DFT results

| compound | space group | case | functional | remark | surface energy [J/m2] |
|---|---|---|---|---|---|
| MnP-type ZrTe | Pnma | (100) surface, 11.1 Å film | rVV10 | - | 1.40 |
| BeTa2 | I4/mcm, tetragonal | (101) slab, 9.4 Å film | MACE-MPA-0 (machine-learned potential) | - | 2.43 |
| GeSiW | Cm, monoclinic | (010) slab, 6.9 Å film | r2SCAN | doubtful: it includes the strain energy of another functional's geometry | 2.09 |
| HfO2 | P42/nmc | (100) surface, 5.3 Å film | r2SCAN | - | 2.04 |
| ordered AgCl0.5Br0.5 | R-3m, rhombohedral | (11-20) slab, 3.9 Å film | PBE+D3(BJ) | - | 0.45 |
| As3K5Sr2 | I4/mmm, tetragonal | (100) slab, 8.1 Å film | PBEsol | - | 0.41 |
| chalcopyrite CuGaS2 | I-42d | (110) surface, 5.7 Å film | PBE | - | 0.41 |
| InKS2 | I-42d, tetragonal | (110) slab, 7.6 Å film | PET-OMAD-S (machine-learned potential) | - | 0.37 |